Calculated properties

When an O atom (bonded to C, and to Ga of the surface) of intact adsorbed hexafluoroacetylacetone (enol) on pristine GaN(10-10) (adsorbate coverage of 1.01 per nm²) is calculated with r²SCAN+rVV10 (remark: at best metastable, as a reacted form is lower), the bond length O-C is 1.26 Å, the bond length O-Ga (to the surface) is 1.96 Å and the height above the adsorbate-free surface's top heavy atom is 1.8 Å. We ran r²SCAN+rVV10 on an O atom (bonded to C, and to In of the surface) of intact adsorbed HCOOH on bixbyite-phase In2O3(111) after hydroxylation, with 3.4 OH/nm² in bridging positions (adsorbate coverage of 0.56 per nm²) (remark: at best metastable, as a reacted form is lower) and found that its bond length O-C is 1.34 Å, its bond length O-In (to the surface) is 2.12 Å and its height above the adsorbate-free surface's top heavy atom is 0.6 Å. We ran r²SCAN+rVV10 on an O atom (in CO; bonded to C) of the adsorbed product of the step W(CO)6 → W(CO)5* + CO* on Cu(111) (clean surface) (adsorbate coverage of 1.14 per nm²) (remark: the product may have lower forms) and found that its bond length O-C is 1.16 Å and its height above the adsorbate-free surface's top heavy atom is 2.6 Å. We ran r²SCAN+rVV10 on an O atom (bonded to C; one of 2 alike) of intact adsorbed CoCp(CO)2 on dried amorphous SiO2, with strained, exposed Si and 1.4 free OH per nm² (coverage 0.69 per nm²) (remark: one small patch, and a learned potential made the glass; the surface is metastable, as it has a lower form; at best metastable, as a reacted form is lower) and found that its bond length O-C is 1.14 Å and its height above the adsorbate-free surface's top heavy atom is 0.3 Å. When an O atom (in C11H10Co2O5; bonded to C, and to Co of the surface; one of 3 alike) of the adsorbed product of the step CCTBA → CO* + C11H10Co2O5* (CCTBA dissociates at its Co-C bond) on Co(0001) (clean surface) (adsorbate coverage of 1.19 per nm²) is calculated with r²SCAN+rVV10 (remark: the product may have lower forms), the bond length O-C is 1.21 Å, the bond length O-Co (to the surface) is 2.20 Å and the height above the adsorbate-free surface's top heavy atom is 2.2 Å. When an O atom (in C4H10AlO; bonded to C and Al, and to Zr of the surface) of the adsorbed product of the step O-H* + AlMe2(OiPr) → O-AlMe(OiPr)* + CH4 on hydroxylated monoclinic ZrO2(001), with 7.5 bridging OH per nm² (coverage 0.93 per nm²) is calculated with r²SCAN+rVV10 (remark: the product may have lower forms), the bond length O-C is 1.44 Å, the bond length O-Al is 1.86 Å, the bond length O-Zr (to the surface) is 2.22 Å and the height above the adsorbate-free surface's top heavy atom is 0.8 Å. When an O atom (in C2H7O3Sn; bonded to C and Sn, and to Zn of the surface; accepting an H bond from O) of the adsorbed product of the step O-Sn(OMe)3* + H2O → O-Sn(OH)(OMe)2* + MeOH (earlier: Sn(OMe)4 monomer binds at O-H and loses OMe as MeOH) on amorphous InGaZnO4 with 6.9 OH per nm² (coverage 0.86 per nm²) is calculated with r²SCAN+rVV10 (remark: one small patch, and a learned potential made the glass; the surface is metastable, as it has a lower form; the product may have lower forms), the bond length O-C is 1.43 Å, the bond length O-Sn is 2.09 Å, the bond length O-Zn (to the surface) is 2.12 Å, the hydrogen-bond length from H to its acceptor (accepted from O) is 2.09 Å and the height above the adsorbate-free surface's top heavy atom is 0.4 Å. We ran r²SCAN+rVV10 on an O atom (in CO; bonded to C; one of 2 alike) of the adsorbed product of the step W(CO)5* → W(CO)4* + CO* (earlier: W(CO)6 dissociates at its bond to CO) on Pt(111) (clean surface) (adsorbate coverage of 0.94 per nm²) (remark: the program warned about the relaxation's electronic state; the product may have lower forms) and found that its bond length O-C is 1.18 Å and its height above the adsorbate-free surface's top heavy atom is 2.6 Å.